Computed values

crystal & symmetry & system & functional & remark & result \\
\hline
Ca$_{6}$S$_{5}$Se & C2/m & -1% strain applied along the [100] axis & DFT-PBEsol & - & lowest Γ-point phonon frequency excluding acoustic modes (imaginary reported as negative) 126.3 cm^-1; mean electronic dielectric constant ε$_{∞}$ 5.332; direction-averaged n(0) 2.309 \\
MoCo & P4/mmm & - & HSE12s & - & cell volume per atom 12.4 A^3/atom \\
PdZn$_{2}$ & Fm-3m & with the lattice vectors of PdAl$_{2}$ & DFT (r2SCAN) & without LO-TO splitting & maximum zone-center phonon frequency (no LO-TO splitting) 179 cm^-1 \\
KAlS$_{2}$ & P-4m2 & - & r2SCAN+D3(BJ) & - & theoretical E$_{gap}$ 2.44 eV \\
Ti$_{3}$NbAl$_{4}$ & Pm & - & r2SCAN-L & - & formation energy from the elements -0.39 eV atom⁻¹ \\
Li$_{3}$Nb$_{3}$FeOs$_{2}$Sn$_{3}$ & Imm2 & - & DFT (r2SCAN) & - & formation energy from the elements -0.28 eV atom⁻¹ \\
RhPd$_{2}$Sn & P4/mmm & - & DFT-PBEsol & - & density of states within about 0.2 eV of the Fermi energy 0.978 states/eV per atom; mean Fermi speed 2.844 10⁵ m/s; Hill-averaged shear modulus G$_{H}$ 65.75 GPa; Young's modulus E in the Hill approximation 177.4 GPa; second-order elastic constant C$_{11}$ 255.5 GPa; second-order elastic constant C$_{12}$ 177.4 GPa \\
TiIr & Cmmm & -1.5% biaxial strain in the (001) plane & MACE-MPA-0 (machine-learned potential) & - & lowest Γ-point phonon frequency excluding acoustic modes (imaginary reported as negative) 84.99 cm^-1 \\